Computed values

r2SCAN ΔSCF on r2SCAN+rVV10 geometries gives a surface Al atom (bonded to 5 O; 1.4 Å below the adsorbate-free surface's top heavy atom) beside intact adsorbed AlMe on hydroxylated α-Al2O3(0001), with 15.3 bridging OH per nm² (coverage 0.73 per nm²) (remark: its lab check passed, but had no case like this; at best metastable, as a reacted form is lower; a bond of the surface opens) a binding energy offset of the aluminum 2p3/2 photoemission peak from the substrate's own peak of 0.42 eV, an initial-state contribution to the Al 2p3/2 core-level shift relative to the substrate peak of 0.29 eV and an Al 2p3/2 final-state shift vs. the substrate line of 0.13 eV.